First-principles data

## monoclinic TaYSe6 (Pm, No. 6)
r2SCAN+D3(BJ) results
electronic DOS in a window of about ±0.4 eV centered on the Fermi energy: 0.244 states/eV per atom

## hexagonal YMg (P-6m2, No. 187), neutral C interstitial (C_i), 24-site supercell
DFT (PBEsol) results
remark: doubtful: the cells may differ in a second way, such as a distortion that only some of them made, so their differences needn't come from the stated change
electronic DOS in a window of about ±0.4 eV centered on the Fermi energy: 1.051 states/eV per atom

## filled skutterudite Fe4LaP12
revPBE results
remark: doubtful
electronic DOS in a window of about ±0.4 eV centered on the Fermi energy: 0.303 states/eV per atom

## tetragonal LiCu2Ni (P4/mmm, No. 123), Mg substitutional on Li (Mg_Li), on 1 of 8 sublattice sites
DFT (PBEsol) results
electronic DOS in a window of about ±0.4 eV centered on the Fermi energy: 0.431 states/eV per atom

## orthorhombic WTaCN (Pmm2, No. 25)
LAK results
electronic DOS in a window of about ±0.4 eV centered on the Fermi energy: 0.076 states/eV per atom

## tetragonal Al4Ba (I4/mmm, No. 139), neutral Al-site vacancy (V_Al) (4-fold site), biaxial ε_∥ = +1.5% on (001), 25 atoms/cell
DFT (PBEsol) results
electronic DOS in a window of about ±0.4 eV centered on the Fermi energy: 0.327 states/eV per atom

## FeB-type HfSi (Pnma), neutral Hf vacancy, 32-atom cell
DFT (r2SCAN) results
electronic DOS in a window of about ±0.4 eV centered on the Fermi energy: 0.338 states/eV per atom

## cubic PbGe (F-43m, No. 216), neutral Ge-site vacancy (V_Ge), 32-site supercell
DFT-LDA results
electronic DOS in a window of about ±0.4 eV centered on the Fermi energy: 0.300 states/eV per atom

## fluorite-type CoSi2 (Fm-3m), As substituting for Si, 1 in 16
DFT-LDA results
electronic DOS in a window of about ±0.4 eV centered on the Fermi energy: 0.305 states/eV per atom

## orthorhombic PtSi (0 1 0) (Pnma, No. 62), t_film = 5.5 Å
DFT (PBE) results
electronic DOS in a window of about ±0.4 eV centered on the Fermi energy: 0.434 states/eV per atom

## tetragonal Co6TaTi (P4/mmm, No. 123)
PW91 results
electronic DOS in a window of about ±0.4 eV centered on the Fermi energy: 1.147 states/eV per atom

## trigonal Pd2Si (P31m, No. 157), Ge substitutional on Si (Ge_Si) (site 2 of 2), on 1 of 9 sublattice sites
DFT (PBE) results
electronic DOS in a window of about ±0.4 eV centered on the Fermi energy: 0.223 states/eV per atom

## rhombohedral ordered Hf0.75Zr0.25C (R-3m, No. 166), neutral C-site vacancy (V_C) (next to 3 Hf and 3 Zr), 32-site supercell
DFT (PBE) results
electronic DOS in a window of about ±0.4 eV centered on the Fermi energy: 0.193 states/eV per atom

## tetragonal Al2NiPt (I4/mmm, No. 139), neutral Ni-on-Al antisite (Ni_Al) (site 2 of 2), 32-site supercell
DFT (PBEsol) results
electronic DOS in a window of about ±0.4 eV centered on the Fermi energy: 0.469 states/eV per atom

## hexagonal CoTe (P6_3/mmc, No. 194)
DFT (PBE) results
electronic DOS in a window of about ±0.4 eV centered on the Fermi energy: 0.968 states/eV per atom

## TaNb7N8 (Pmm2)
DFT (PBEsol) results
electronic DOS in a window of about ±0.4 eV centered on the Fermi energy: 0.205 states/eV per atom

## orthorhombic HfNb3O8 (Immm, No. 71)
DFT (PBEsol) results
electronic DOS in a window of about ±0.4 eV centered on the Fermi energy: 0.305 states/eV per atom

## Hf4C3N (R-3m), B substituting for C (site 2 of 2), 1 in 12
DFT (PBE) results
electronic DOS in a window of about ±0.4 eV centered on the Fermi energy: 0.154 states/eV per atom

## MoTaSe4, Bi substitutional on Ta (Bi_Ta) in a sheet, 16.7% Bi doping
DFT (PBE) results
electronic DOS in a window of about ±0.4 eV centered on the Fermi energy: 0.422 states/eV per atom

## delta-WN, C substitutional on N (C_N), on 1 of 18 sublattice sites
DFT (r2SCAN) results
electronic DOS in a window of about ±0.4 eV centered on the Fermi energy: 0.480 states/eV per atom

## monoclinic SnAlCu3Ag3 (Pm, No. 6), neutral Al-on-Cu antisite (Al_Cu) (site 3 of 3), 32-site supercell
DFT (r2SCAN) results
electronic DOS in a window of about ±0.4 eV centered on the Fermi energy: 0.253 states/eV per atom

## hexagonal VWSe4 (P-6m2, No. 187), Sc substitutional on W (Sc_W), on 1 of 4 sublattice sites
DFT-LDA results
electronic DOS in a window of about ±0.4 eV centered on the Fermi energy: 0.591 states/eV per atom
degree of spin polarisation around E_F: -7.97 %
total spin moment m_s of the cell: 3.101 Bohr magnetons
max. atomic spin moment m_s: 0.714 Bohr magnetons

## TaMoS3Te (P3m1)
PBE+D3(BJ) results
remark: doubtful
electronic DOS in a window of about ±0.4 eV centered on the Fermi energy: 0.393 states/eV per atom

## trigonal NiTeSe (P3m1, No. 156), neutral Se-site vacancy (V_Se), 27-site supercell
rev-vdW-DF2 results
electronic DOS in a window of about ±0.4 eV centered on the Fermi energy: 0.542 states/eV per atom

## TiTaSi4 (Amm2), neutral Ta-on-Ti antisite, 30-atom cell
r2SCAN+rVV10 results
electronic DOS in a window of about ±0.4 eV centered on the Fermi energy: 0.394 states/eV per atom

## tetragonal ZrLiSiP (P4/nmm, No. 129), Cd substitutional on Li (Cd_Li), on 1 of 8 sublattice sites
DFT-LDA results
electronic DOS in a window of about ±0.4 eV centered on the Fermi energy: 0.226 states/eV per atom

## SrPd5 (P6/mmm)
DFT (PBEsol) results
electronic DOS in a window of about ±0.4 eV centered on the Fermi energy: 0.843 states/eV per atom

## hexagonal PtSrAs (P6_3/mmc, No. 194)
DFT (r2SCAN) results
remark: doubtful
electronic DOS in a window of about ±0.4 eV centered on the Fermi energy: 0.523 states/eV per atom

## TaNbS4 (P63/mmc), As substituting for S (next to 3 Ta), 4.17% As
PBE+D3(BJ) results
electronic DOS in a window of about ±0.4 eV centered on the Fermi energy: 0.560 states/eV per atom

## tetragonal Pd2SrAs2 (P4/mmm, No. 123), In substitutional on Pd (In_Pd), 25% In doping
revPBE results
electronic DOS in a window of about ±0.4 eV centered on the Fermi energy: 0.368 states/eV per atom

## hexagonal Laves phase Al2Hf
r2SCAN+D3(BJ) results
electronic DOS in a window of about ±0.4 eV centered on the Fermi energy: 0.309 states/eV per atom

## tetragonal Hf2CuSb3 (P-4m2, No. 115), neutral Sb-site vacancy (V_Sb) (5-fold site), 24-site supercell
DFT (PBE) results
electronic DOS in a window of about ±0.4 eV centered on the Fermi energy: 0.596 states/eV per atom